Crystal	Symmetry	Functional	Lowest optical phonon at the zone centre (negative if imaginary) [cm⁻¹]
I$_{6}$MgRbSb	P312, No. 149	PET-OMat-S (machine-learned potential)	23.59